First-principles data

NaBi2NbO6 (No. 14), (0 1 0) slab, slab thickness = 9.1 Å | HSE | VBM depth below vacuum: 6.2 eV
half-Heusler TaCoSn, (1 1 0) slab, slab thickness = 10.4 Å | TASK | VBM depth below vacuum: 4.1 eV
LaAuO3 (No. 11), (1 0 0) slab, slab thickness = 3.8 Å | r²SCAN+rVV10 | VBM depth below vacuum: 4.3 eV
Cs4BeP2 (No. 166), (10-10) slab, slab thickness = 8.6 Å | HLE16 | VBM depth below vacuum: 1.6 eV
CsLiPbSe2 (No. 12), (1 0 0) slab, slab thickness = 7.6 Å | HSE03+SOC | VBM depth below vacuum: 4.5 eV
GaTeSiAs (No. 156), sheet, 4L | optB86b-vdW (remark: doubtful) | VBM depth below vacuum: 5.4 eV
Ca2RuH6 (No. 225), (1 1 1) slab, slab thickness = 4.1 Å | HSE12s | VBM depth below vacuum: 4.7 eV
mercuric iodide (HgI2), sheet | HISS | VBM depth below vacuum: 7.4 eV